Within PBEsol, NiIr2Se4 (C2/m) (-0.8% uniaxial strain along [001]) is found to have a V/N of 17.6 Å³/atom.
C12H12Br2Cl2CuN2 (#2) (biaxially strained by +3% in the (001) plane) was studied in r²SCAN+D4, where its largest atomic spin magnetic moment equals 0.546 μ_B.
AlFe4U (#216) was studied in PBEsol+SOC (remark: doubtful), where its calculated energy band gap equals 0.00 eV.
Co2RuMo (#139) was studied in PBEsol, where its density of electronic states g(E) within roughly 0.2 eV on either side of the Fermi level equals 1.147 states/eV per atom and its average vF equals 2.605 10⁵ m/s.
Ga2InLu2N5 (#107) was studied in PBEsol, where its V/N equals 11.7 Å³/atom.
Within r2SCAN, BaMgIn3 (I-4m2) (at 1 GPa) is found to have a density of electronic states g(E) within roughly 0.2 eV on either side of the Fermi level of 0.303 states/eV per atom.
Within PBEsol, Cu3Pd2Co2 (#44) (+1% strain applied along the [100] axis) is found to have an a-axis lattice constant of 2.641 Å, a lattice constant b of 3.562 Å, a lattice parameter c of 18.13 Å, a ρ of 10.15 g/cm^3, an avg. NN distance rNN of 2.529 Å and a d_min(Pd–first shell) of 2.549 Å.
Mn2VGe (#123) (using the VMn2Si cell parameters) was studied in LDA, where its density of electronic states g(E) within roughly 0.2 eV on either side of the Fermi level equals 0.890 states/eV per atom, its average vF equals 2.368 10⁵ m/s, its near-EF spin polarization equals -33.36 % and its largest atomic spin magnetic moment equals 0.405 μ_B.
C18H10Br2N2 (#14) was studied in MVS (remark: doubtful), where its me* equals 3.82 m_0.
AlAu6Cu (#123) was studied in MACE-MPA-0 (machine-learned potential), where its single-crystal elastic constant C44 equals 25.85 GPa, its maximum zone-centre vibrational frequency of the computational cell equals 164.3 1/cm, its Poisson's ratio from the Hill-averaged bulk and shear moduli equals 0.424, its longitudinal wave speed cL in a polycrystal equals 3.157 km/s, its polycrystalline shear wave velocity equals 1.147 km/s and its ΘD (elastic) equals 150.9 K.
Fe2La3Ge4 (#12) was studied in MACE-MPA-0 (machine-learned potential), where its Hill-averaged shear modulus GH equals 36.10 GPa, its Young's modulus (Voigt–Reuss–Hill average) equals 91.70 GPa, its Poisson's ratio from the Hill-averaged bulk and shear moduli equals 0.270, its longitudinal wave speed cL in a polycrystal equals 4.061 km/s, its polycrystalline shear wave velocity equals 2.279 km/s and its ΘD (elastic) equals 270.5 K.
Within revPBE0, Al4In2P3As3 (#156) is found to have a V/N of 23.6 Å³/atom.
Li12As2BiP (#44) (-1.2% strain applied along the [010] axis) was studied in r²SCAN+D4 (remark: doubtful), where its hole eff. mass (directional harmonic avg.) equals 0.424 m_0.
Ni3PtLa2 (#166) was studied in r2SCAN, where its bulk modulus K equals 122 GPa.
Within GFN1-xTB (tight binding), AlIn3NP3 (#38) is found to have a Hill-averaged shear modulus GH of 22.00 GPa, a Young's modulus (Voigt–Reuss–Hill average) of 58.30 GPa, a Poisson's ratio from the Hill-averaged bulk and shear moduli of 0.325, an estimated Vickers hardness (empirical correlation) of 3.322 GPa, a longitudinal wave speed cL in a polycrystal of 4.389 km/s and a polycrystalline shear wave velocity of 2.233 km/s.
AgZrHf (#107) was studied in PBEsol, where its E_form equals -0.13 eV atom⁻¹.
Within optB88-vdW, PuRhIn (P-62m) (remark: not the ground state) is found to have a density of electronic states g(E) within roughly 0.2 eV on either side of the Fermi level of 2.547 states/eV per atom, a near-EF spin polarization of 74.89 % and a largest atomic spin magnetic moment of 5.096 μ_B.
Within PBEsol, Al2B3N5 (#119) is found to have a bulk modulus K of 291 GPa.
Within vdW-DF2, Fe4V3TiTa4 (#10) is found to have an E_form of -0.12 eV atom⁻¹.
VHf2Te6 (#12) was studied in AM05 (remark: doubtful: the run may have ended in a false, metastable or unconverged electronic or spin state), where its density of electronic states g(E) within roughly 0.2 eV on either side of the Fermi level equals 0.798 states/eV per atom and its largest atomic spin magnetic moment equals 0.000 μ_B.
Within PBEsol, Ba3As2O8 (#166) (using the Ba3Nb2O8 cell parameters) is found to have a me* of 0.40 m_0.
Within SG4, 1T-stannic selenide (#164) is found to have a calculated smallest valence-to-conduction band gap at the same k-point of 1.081 eV. Measurements on it find a smallest direct gap of 1.62 eV (CdI2 type (C6), direct transition, optical absorption).
Within mBJ, tetragonal calcium titanium trioxide is found to have a calculated smallest valence-to-conduction band gap at the same k-point of 3.282 eV. Experimentally, CaTiO3 (orthorhombic perovskite, Pnma) has a smallest direct gap of 3.5 eV (Gamma-Gamma, approximate).
Within r2SCAN, PdAu (R-3m) (-1.5% biaxial strain in the (11-20) plane) is found to have a V/N of 16.1 Å³/atom.
AgBC4N4 (silver tetracyanoborate) (#215) (under biaxial strain of +1.6% in the (001) plane, other dimensions fixed) was studied in PET-OMat-S (machine-learned potential), where its elastic strain energy equals 2.027 meV/atom and its mean in-plane stress σ∥ (positive = tensile) equals 1.021 GPa.
Within MS-PBEl, Au3Y2Si (#25) (biaxially strained by +1% in the (100) plane) is found to have a density of electronic states g(E) within roughly 0.2 eV on either side of the Fermi level of 0.425 states/eV per atom.
Ni7W6 (#166) was studied in MEAM (force field) (remark: without LO-TO splitting), where its ω_max(Γ) equals 1623 1/cm.
Fe3Ta (#225) was studied in PBEsol+SOC, where its net magnetization equals 1.26 μ_B/atom.
Ru5Ta2 (#166) was studied in r²SCAN+SOC, where its calculated energy band gap equals 0.00 eV.
Within HSE06, KTlInTiCl6 (R3) (+2% biaxial strain in the (11-20) plane, other dimensions held) is found to have a calculated energy band gap of 2.60 eV.
SnCr3 (#223) was studied in mTASK, where its calculated energy band gap equals 0.00 eV.
Within PET-OMat-S (machine-learned potential), Ga5N2PSb2 (#160) (at a pressure of 7.5 GPa) is found to have a V/N of 17.3 Å³/atom.